DFT results

* orthorhombic Al4TaTi (#38), (010) surface, 3.9 Å slab: PBEsol (remark: doubtful: it includes the strain energy of another functional's geometry) surface energy γ 2.0 J m-2
* TiNiSi2 (Pmn21), (100) surface, 7.6 Å film: SevenNet-l3i5 (machine-learned potential) surface energy γ 1.3 J m-2
* CaHfIrZn (F-43m), (110) surface, 7.0 Å film: PBE (remark: doubtful: it includes the strain energy of another functional's geometry) surface energy γ 1.1 J m-2
* cubic AgW3 (#221), (111) surface, 9.2 Å slab: PBEsol surface energy γ 2.7 J m-2
* hexagonal MgS (#186), (10-10) surface, 3.5 Å slab: SevenNet-0 (machine-learned potential) surface energy γ 0.4 J m-2
* hexagonal Lu (#194), (0001) surface, 10.7 Å slab: CHGNet 0.3.0 (machine-learned potential) surface energy γ 0.7 J m-2
* scheelite-type ZnCaF4, (001) surface, 8.2 Å slab: PBEsol surface energy γ 0.5 J m-2
* rhombohedral ordered PbS0.8Se0.2 (#166), (11-20) surface, 6.3 Å slab: PBEsol surface energy γ 0.6 J m-2
* hexagonal PdTiGe (#189), (10-10) surface, 15.4 Å slab: PBE surface energy γ 1.7 J m-2
* orthorhombic TiGeO4 (#65), (010) surface, 6.5 Å slab: LAK (remark: doubtful: it includes the strain energy of another functional's geometry) surface energy γ 0.9 J m-2
* PdTe2 (P-3m1), (11-20) surface, 6.1 Å film: r2SCAN (remark: doubtful: it includes the strain energy of another functional's geometry) surface energy γ 0.6 J m-2
* T′-La2CuO4 (I4/mmm), (100) surface, 10.0 Å film: PBE surface energy γ 0.9 J m-2
* B1 TaC, (001) surface, 11.1 Å slab: MS2 (remark: doubtful: it includes the strain energy of another functional's geometry) surface energy γ 1.8 J m-2 [expt.: TaC (phase not stated): mean surface energy 1.29 J/m² (1373 K)]
* monoclinic Sn2PbBaS4 (#12), (010) surface, 6.3 Å slab: PET-OMat-S (machine-learned potential) surface energy γ 0.4 J m-2
* orthorhombic Ru2TiTa (#51), (100) surface, 8.8 Å slab: MACE-MPA-0 (machine-learned potential) surface energy γ 2.0 J m-2
* tetragonal Ni4ZrAs2 (#136), (001) surface, 5.6 Å slab: PET-OMat-S (machine-learned potential) surface energy γ 1.6 J m-2